Calculated properties

Task: estimate the GGA-PBEsol result for a neutral Rb vacancy in RbAuSe (Cmcm) (under +1.5% of biaxial strain in the (001) plane, 24-atom cell) (remark: doubtful: the moment doesn't fit the electron count, so bands are partly filled on this k-mesh).
Answer: calculated largest energy gap near the Fermi level 1.736 eV and calculated occupied-unoccupied gap 0.000 eV

Measurements on undoped Cu2O (Pn-3m) find a band gap of 2.16 eV.
Task: estimate the RPBE result for Zn substituting for Cu in Cu2O (Pn-3m) (1 in 16).
Answer: calculated largest energy gap near the Fermi level 0.384 eV and calculated occupied-unoccupied gap 0.000 eV

Task: estimate the LDA result for the (100) tetragonal GeSc2Te4 surface (I-4m2) (8.9 Å film).
Answer: calculated electronic band gap 0.6 eV

When MoO3 (Pnma) is measured, the ionisation energy is 9.5 eV.
Task: estimate the rev-vdW-DF2 result for a sheet of MoO3-II (P21/m) (2 layers).
Answer: ionization potential 8.7 eV

Q: What does SevenNet-0 (machine-learned potential) give for Pd substituting for Au in AuCuAl2 (P21/m) (1 in 8)?
A: The energy of substitution is -0.9 eV.

Task: estimate the GGA-PBEsol result for a neutral Ge-on-Sn antisite (site 1 of 2) in Sn3GeO8 (Cmmm) (48-atom cell, from the pure elements).
Answer: formation energy 0.4 eV

Q: What does PBE+D3(BJ) give for a sheet of O1-CoO2 (P-3m1) (1 layer)?
A: The vacuum work function is 7.6 eV.

Task: estimate the MACE-MPA-0 (machine-learned potential) result for the point defect V(Hf) (q = 0) in hexagonal ordered Hf0.5Zr0.5N (P-6m2) (36-atom cell, from the pure elements).
Answer: formation energy 3.5 eV